DFT results

Crystal, Space group, System, Theory, Remark, Result
MoV4SSe9, R3m, "Vac_Se^0 (site 3 of 9), supercell size: 45 atoms", r²SCAN+D3(BJ), -, density of states within about 0.4 eV of the Fermi energy 0.209 states/eV per atom; near-EF spin polarization 21.12 %; net spin magnetization integrated over the cell 14.01 μB; max. atomic spin moment ms 1.811 μB
Ag17Cu3, P1, "Li_Ag (site 13 of 17), 1 of 34 replaced", r2SCAN, doubtful, density of states within about 0.4 eV of the Fermi energy 0.239 states/eV per atom
Ta6Nb, R-3, -, v2-sregTM, -, density of states within about 0.4 eV of the Fermi energy 1.348 states/eV per atom
Sc4MnCrCo6, C2/m, -, r2SCAN, -, density of states within about 0.4 eV of the Fermi energy 0.546 states/eV per atom; near-EF spin polarization 19.72 %; max. atomic spin moment ms 3.363 μB
Pd5Zn6, C2/m, "Pt substituting for Pd (site 3 of 3), 1 in 15", OFR2, -, density of states within about 0.4 eV of the Fermi energy 0.306 states/eV per atom
La2Fe2Al2C, C2/m, -, PBEsol, -, density of states within about 0.4 eV of the Fermi energy 0.771 states/eV per atom
Y3Cu2Ga9, C2/m, "Pb_Ga (6-fold site), 1 of 18 replaced", vdW-DF2, -, density of states within about 0.4 eV of the Fermi energy 0.322 states/eV per atom
Y5CN4, R-3m, "neutral C interstitial, 30-atom cell", HSE03, -, density of states within about 0.4 eV of the Fermi energy 0.093 states/eV per atom
LaMo2Si2C, P4/mmm, "N_C, with 25% nitrogen", r2SCAN, -, density of states within about 0.4 eV of the Fermi energy 0.482 states/eV per atom
TaW3SSe7, Cm, "V_W^0 (next to 2 S and 4 Se), supercell size: 24 atoms", rVV10, "doubtful: the average over energy may be far from the value at the Fermi level itself, and can even change the other way", density of states within about 0.4 eV of the Fermi energy 0.482 states/eV per atom
Ca2Rh3As, R-3m, "neutral H interstitial, 24-atom cell", revTPSS, -, density of states within about 0.4 eV of the Fermi energy 0.520 states/eV per atom
Ti3Ta3C4Si2, P-3m1, "C_i^0, supercell size: 48 atoms", HSE12, -, density of states within about 0.4 eV of the Fermi energy 0.241 states/eV per atom
Hf12Al3Sn, P4/mmm, "V_Hf^0 (site 4 of 5), supercell size: 32 atoms", TM, -, density of states within about 0.4 eV of the Fermi energy 0.908 states/eV per atom
LaYPd6, P4/mmm, "V_Pd^0 (next to 8 Pd and 4 Y), supercell size: 32 atoms", PBEsol, -, density of states within about 0.4 eV of the Fermi energy 0.408 states/eV per atom
Sr2Pd3, C2/c, "Ca_Sr, 1 of 12 replaced", r2SCAN, -, density of states within about 0.4 eV of the Fermi energy 0.285 states/eV per atom
Ru9Ir, P-6m2, -, WC, "doubtful: the average over energy may be far from the value at the Fermi level itself, and can even change the other way", density of states within about 0.4 eV of the Fermi energy 0.835 states/eV per atom
La3Rh18GaSi11, C2, -, HISS, -, density of states within about 0.4 eV of the Fermi energy 0.265 states/eV per atom
PdZn7, Fm-3m, "Mg_Zn (next to 12 Zn), 1 of 28 replaced", r2SCAN, -, density of states within about 0.4 eV of the Fermi energy 0.239 states/eV per atom
HfZr3Al2C2, P3m1, "V_Al^0 (next to 6 Al and 6 Zr), supercell size: 32 atoms", LAK, -, density of states within about 0.4 eV of the Fermi energy 0.377 states/eV per atom
Ti6PdAu, Pm-3, "Zn_Pd, 1 of 4 replaced", PBEsol, -, density of states within about 0.4 eV of the Fermi energy 1.173 states/eV per atom
hexagonal gadolinium trihydride, P-3c1, "V_H^0 (9-fold site), supercell size: 24 atoms", r2SCAN, -, density of states within about 0.4 eV of the Fermi energy 0.041 states/eV per atom; net spin magnetization integrated over the cell 42.99 μB; max. atomic spin moment ms 6.860 μB
TaRuRhNi, Pmmm, "Ag_Ru, 1 of 8 replaced", r2SCAN, -, density of states within about 0.4 eV of the Fermi energy 0.708 states/eV per atom
Y2TaNbSi2, P-4m2, "V_Y^0, supercell size: 24 atoms", HSE06, -, density of states within about 0.4 eV of the Fermi energy 0.464 states/eV per atom
V5Se8, C2/m, -, PBEsol, -, density of states within about 0.4 eV of the Fermi energy 0.697 states/eV per atom; near-EF spin polarization 18.88 %; max. atomic spin moment ms 1.550 μB